Simulation summary

Q: What does rev-vdW-DF2//r2SCAN+rVV10 give for the etch step Cl2(g) → Cl (on 1 Hf and 1 O) + Cl (on 2 Hf), with the surface's Hf-O formed, and Hf-O parted (Cl2 breaking its Cl-Cl bond) on HfO2(001) (monoclinic phase, bare surface) (1.06 nm² cell) (remark: not checked against measurements; a barrierless path may exist; a higher saddle may lie on the way; the saddle covers only a later part of the step; the saddle covers only part of the step; the saddle may be that of another motion; the surface is metastable, as it has a lower form)?
A: The activation energy of the reverse reaction is 0.39 eV.

Task: estimate the ωB97M-V/SMD//B3LYP-D4 result for SiGe etching by aqueous HF2⁻ plus NH4⁺ (cluster Ge(SiH3)2(OH)-SiH3, Ge-Si bond broken) (3 further explicit waters, etchant at 1 mol/L, its parts already together, direct path with no adduct) (remark: this method missed its lab check; ωB97M-V's barriers for Ge and SiGe are far above those from measured etch rates).
Answer: gas-phase electronic contribution to ΔG‡ at 25 °C 127.4 kJ/mol, continuum solvation component of the Gibbs free energy barrier at 25 °C -29.2 kJ/mol, contribution of the zero-point energy change to the free energy of activation at 25 °C 2.3 kJ/mol, thermal enthalpy term ΔH‡_therm of the Gibbs energy of activation at 25 °C -0.5 kJ/mol and entropy correction (-TΔS) to the Gibbs activation energy at 25 °C 54.7 kJ/mol

Task: estimate the PBEsol (partly with r2SCAN force constants) + T-matrix and Boltzmann transport result for Zn_Si in beta-Si3N4 (neutral, 2 unpaired electrons, 1e20 defects/cm³) (remark: the same calculation in r2SCAN missed its lab check; leaves out scattering by the defect's spin or reorientation; may not be converged in the phonon mesh; this method makes the pure crystal's conductivity far too high; the force constants are rough; sensitive to a small gap between the defect's levels).
Answer: κL (⊥ c, 300 K) 42.5 W/(m·K) and κL ∥ c at room temperature 75.7 W/(m·K)

Task: estimate the r2SCAN+rVV10//rev-vdW-DF2 result for the reaction Rh(CH2CHCHCH2)(Cp)* + O* → Rh(cyclo[CCHCHCHCH])(CH2CHCHCH2)* + OH* on Rh(211) precovered with 7.9 O per nm² (1.78 nm² cell) (remark: the same calculation in rev-vdW-DF2 missed its lab check on clean surfaces' barriers; the barrier may be too high, as the path starts above the reactants' lowest state; the surface itself rearranges; the layer rearranges into a higher form than its reference, and a lower one may exist; the slab's lower magnetic state isn't used; the clean surface's cell may differ in width; it binds differently on the clean surface).
Answer: transition-state energy relative to that on the clean surface, both referenced to the gas phase 3.01 eV

Q: What does DFT-PBEsol give for adsorbed atomic Cl on the (111) surface of Co in Fm-3m (unreconstructed, with the B step (close-packed, with a triangular microfacet), on the vicinal (332) surface with terraces 11.3 Å wide, one Cl per 7.3 Å of step, with Cl at the step, in an fcc hollow, bonded to 2 Co of the step's edge and 1 Co of the terrace)?
A: The magnetic moment on the Cl atom is 0.1 μ_B.

Q: What does harmonic transition-state theory on RPBE//rev-vdW-DF2 give for the reaction NiO(tmeda)* → Ni(tmeda)* + O* on Ni(111) (tmeda: tetramethylethylenediamine) (remark: the saddle has no imaginary mode on a rigid slab)?
A: The lg(k_fwd/s⁻¹) at 200 °C is 12.6, the lg(k_fwd/s⁻¹) at 300 °C is 12.7, the lg(k_fwd/s⁻¹) at 400 °C is 12.7 and the log10 of the reverse reaction rate per site in s⁻¹ at unit coverages and 300 °C is 11.4.

Task: estimate the harmonic transition-state theory on rev-vdW-DF2 result for dissociation of adsorbed Pt(cyclo[CCHCHCHCH])(CH3)3 into Pt(CH3)3* and cyclo[CCHCHCHCH]* on Pt(111) (remark: this method missed its lab check on barriers; the saddle has no imaginary mode on a rigid slab).
Answer: log10 of the reverse reaction rate per site in s⁻¹ at unit coverages and 300 °C 9.3

Q: What does HSE06 on r2SCAN geometries give for an O atom (bonded to 1 Ga and 2 Zn; 2.72 Å from the defect) at interstitial H (charge +1; as a hydroxyl; nearest metals Zn at 2.5 Å, Ga at 2.5 Å, Ga at 2.5 Å, Ga at 2.6 Å and Zn at 2.8 Å) in amorphous Ga-Zn oxide (Ga:Zn = 1:1) (remark: such values missed their lab check; a learned potential made the glass; includes a lasting rearrangement of the glass)?
A: The ¹⁷O quadrupolar coupling constant C_Q is 3.93 MHz.

Task: estimate the DFT-r2SCAN result for rhombohedral (R3m) InGaZnO4 in which 4% of the Ga is replaced by Nb ([Nb] = 4.9×10²⁰ cm⁻³) (crystal with Ga and Zn in separate layers, periodic array of neutral dopants, at the undoped r2SCAN lattice, site symmetry m, no spin-orbit coupling) (remark: the same calculation in HSE06 missed its lab check; the Fermi level is uncertain).
Answer: Fermi level with the valence band maximum set to zero 2.865 eV and energy upshift ΔE of the fundamental absorption edge 1.122 eV

Task: estimate the LAK with a full core hole on r2SCAN geometries result for an O atom (neighbours Zn at 1.94 Å (which has 3 O), Ga at 1.95 Å (4 O), Zn at 2.02 Å (4 O), Zn at 2.14 Å (5 O); 3.47 Å from the defect) at an O vacancy (charge +2; the missing O was bonded to 1 Ga and 3 Zn; nearest metals Zn at 2.3 Å, Zn at 2.4 Å, Zn at 2.7 Å, Ga at 3.0 Å and Ga at 3.5 Å) in non-crystalline Ga-Zn oxide of metal composition Ga:Zn = 1:2 (remark: such values missed their lab check; a learned potential made the glass).
Answer: O K-edge XAS onset shift vs. the same atom in the defect-free structure -0.14 eV and O K-edge XAS spectral centroid relative to that of the same atom in the absence of the defect -0.04 eV

Task: estimate the PBE0-D3(BJ)/SMD//B3LYP-D4 result for the aqueous In–N oxidation reaction between Br2 and the InCl2(H2O)–NH2 molecular cluster model of InN (3 further explicit waters, etchant at 1 mol/L, multistep oxidation) (remark: this method missed its lab check; rough, as its top isn't a saddle; the metal has fewer neighbors than in many solids, so may react far more easily than its film; the metal may hold too few waters; ωB97M-V's barriers on metals are below measured ones).
Answer: ΔG‡ at 25 °C (maximum rise in G from the reactants or any prior minimum) 71.3 kJ/mol and log10(k_Eyring/s⁻¹) per bond at 25 °C with 1 mol/L etchant 0.3

Q: What does DFT (LDA) give for (Zn, Zr)-codoped w-GaN with Zn on 8.33% and Zr on 8.33% of cation sites ((0001) film at +2% biaxial strain, one quasi-random Ga40Zn4Zr4N48 cell, single domain) (remark: not checked against measurements)?
A: The e33 piezoelectric coefficient is 1.57 C/m2, the e31 piezoelectric coefficient is -0.35 C/m2, the e15 piezoelectric coefficient is -0.21 C/m2 and the piezoelectric modulus e31,f of a laterally clamped film is -0.88 C/m2.